Computed values

V3Fe [Pm-3n] by r2SCAN => a-axis length 4.615 Å, density 7.051 g/cm³, mean NN distance 2.376 Å
Ni$_5$Co$_2$Sn [No. 139] by SevenNet-0 (machine-learned potential) (remark: without LO-TO splitting) => highest phonon wavenumber at q = 0 (without LO–TO splitting) 249 cm-1
Ga$_2$B$_2$N$_3$As [No. 156], at a pressure of 4 GPa by r2SCAN+rVV10 => R at 589 nm 68.78 %, optical constant n at 589 nm 0.874, absorption index k at 589 nm 2.773, optical constant n at 193 nm 1.339, absorption index k at 193 nm 1.815
gray tin (Sn), sheared by +1.5% between the [001] and [110] axes by r2SCAN => calculated E$_g$ 0.00 eV; vs expt.: unstrained Sn (α, Fd-3m): band gap = 0.0 eV (0 K)
Zn2TiO4 [P4322], +1.5% biaxial strain in the (001) plane by r2SCAN (remark: doubtful) => directional harmonic mean hole mass ⟨1/m$_h$*⟩⁻¹ 1.740 mₑ
YMnNiGe$_2$ [No. 119] by GAM => electronic density of states near the Fermi level (within about 0.2 eV) 0.498 states/eV per atom, spin polarisation of the electronic states near the Fermi level -25.33 %, max. atomic spin moment m$_s$ 3.618 μB
Tl$_2$CaMn$_2$Te$_4$ [No. 12] by r2SCAN => formation energy per atom -0.82 eV/atom
Fe$_2$Co$_3$PtNi$_2$ [No. 25] by PBEsol => K$_0$ 234 GPa
Pd$_4$NiCuSn$_2$ [No. 47], sheared by +3% between the [010] and [001] axes by r2SCAN (remark: without LO-TO splitting) => highest phonon wavenumber at q = 0 (without LO–TO splitting) 219 cm-1
Sc2IrCoGa4 [Amm2], -1% biaxial strain in the (001) plane by BLYP => electronic density of states near the Fermi level (within about 0.2 eV) 0.722 states/eV per atom
NiSi [No. 59], sheared by +3.6% between the [010] and [100] axes by optPBE-vdW => electronic density of states near the Fermi level (within about 0.2 eV) 0.314 states/eV per atom, mean Fermi velocity ⟨v$_F$⟩ 5.619 10⁵ m/s, total energy per atom referenced to zero strain 5.077 meV atom⁻¹, tangential stress 3.798 GPa
HfZrMo$_4$O$_{16}$ [No. 5] by r2SCAN => a-axis length 11.50 Å, lattice constant b 7.860 Å, c-axis length 7.455 Å, density 5.304 g/cm³, mean NN distance 1.829 Å, ∠(a, c) of the conventional cell 122.3 degrees
SrCaTe$_4$ [No. 125] by PET-OMat-S (machine-learned potential) => elastic modulus C$_{44}$ 18.28 GPa, Poisson's ratio from the Hill-averaged bulk and shear moduli 0.257, longitudinal wave speed c$_L$ in a polycrystal 3.400 km/s, polycrystalline shear wave velocity 1.945 km/s, Debye temperature (elastic) 199.4 K
Au$_2$GeSe$_3$ [No. 44] by PET-OMat-S (machine-learned potential) => formation energy per atom -0.07 eV/atom
Hg$_3$ZnSTe$_3$ [No. 160] by PBE0-1/3 => calculated minimum vertical band gap 1.053 eV
A15 V$_3$Ge, uniaxial strain ε = +0.5% along [110] by PET-OMAD-S (machine-learned potential) => total energy per atom referenced to zero strain 0.174 meV atom⁻¹, uniaxial normal stress (compression negative) 0.874 GPa